formula  symmetry  system  theory  computed band gap [eV]
orthorhombic Ba2Au4ZnGaIn2  C222, no. 21  under biaxial strain of -1% in the (001) plane  BEEF-vdW  0.00